N12 run on Ti2AlC (titanium aluminum carbide) [R3m], lattice parameters set to Ti2GaC values finished: density of states N(E) averaged over approximately EF ± 0.2 eV = 0.357 states/eV per atom, average electron speed at the Fermi level = 3.983 10⁵ m/s
BEEF-vdW run on Cu2CoSn intermetallic [F-43m], lattice parameters set to Au2CoSn values finished: density of states N(E) averaged over approximately EF ± 0.2 eV = 0.764 states/eV per atom, average electron speed at the Fermi level = 3.481 10⁵ m/s, spin polarization near the Fermi level = -55.58 %, largest on-site spin moment = 1.568 Bohr magnetons
rev-vdW-DF2 run on CaNiSi2 (calcium nickel silicide) [P6_3/mmc], under uniaxial strain of +2% in the [0001] direction, other dimensions fixed finished: density of states N(E) averaged over approximately EF ± 0.2 eV = 0.312 states/eV per atom
HSE12 run on Hf2AuAl intermetallic [I4/mmm] finished: density of states N(E) averaged over approximately EF ± 0.2 eV = 0.530 states/eV per atom, average electron speed at the Fermi level = 5.535 10⁵ m/s
r2SCAN+SOC run on RhCo2Ir2Al5 intermetallic [P4/mmm] finished: density of states N(E) averaged over approximately EF ± 0.2 eV = 0.179 states/eV per atom, largest on-site spin moment = 0.606 Bohr magnetons, maximum absolute site-resolved orbital moment m_orb = 0.019 Bohr magnetons
r2SCAN run on MnP-type palladium monosilicide, at 1.5 GPa finished: density of states N(E) averaged over approximately EF ± 0.2 eV = 0.232 states/eV per atom
PBEsol run on MoRu2Al6 intermetallic [Fmmm], -0.5% (001) biaxial strain finished: density of states N(E) averaged over approximately EF ± 0.2 eV = 0.688 states/eV per atom, ΔE vs. the undeformed cell = 0.678 meV per atom, average of the two in-plane principal stresses (tension taken as positive) = -1.556 GPa
r2SCAN run on Ca3Y intermetallic [Cmmm] finished: density of states N(E) averaged over approximately EF ± 0.2 eV = 1.677 states/eV per atom, average electron speed at the Fermi level = 1.891 10⁵ m/s
r2SCAN run on Cu5SnPb intermetallic [P4/mmm] finished: density of states N(E) averaged over approximately EF ± 0.2 eV = 0.298 states/eV per atom
LDA run on copper(I) selenide [P-3m1] finished: density of states N(E) averaged over approximately EF ± 0.2 eV = 0.474 states/eV per atom
LDA run on ScRu2Sb2 (scandium ruthenium antimonide) [I4/mmm] finished: density of states N(E) averaged over approximately EF ± 0.2 eV = 0.576 states/eV per atom
PBEsol run on Ge5Si4C [Imm2], -1.5% (001) biaxial strain finished: density of states N(E) averaged over approximately EF ± 0.2 eV = 0.099 states/eV per atom, ΔE vs. the undeformed cell = 4.499 meV per atom, average of the two in-plane principal stresses (tension taken as positive) = -2.518 GPa
PBEsol run on Mg4LaGe3 [P4/mmm] finished: density of states N(E) averaged over approximately EF ± 0.2 eV = 0.335 states/eV per atom, VRH shear modulus G = 31.55 GPa, Young's modulus E in the Hill approximation = 80.38 GPa, single-crystal elastic constant C11 = 117.0 GPa, single-crystal elastic constant C12 = 22.69 GPa, single-crystal elastic constant C13 = 40.02 GPa
HSE06 run on CoCuAl2 intermetallic [Cmme] finished: density of states N(E) averaged over approximately EF ± 0.2 eV = 0.070 states/eV per atom
optB88-vdW run on WIrNi4 intermetallic [F-43m], -1.5% (001) biaxial strain finished: density of states N(E) averaged over approximately EF ± 0.2 eV = 1.031 states/eV per atom
HSE06 run on Li7Sn intermetallic [P-1] finished: density of states N(E) averaged over approximately EF ± 0.2 eV = 0.245 states/eV per atom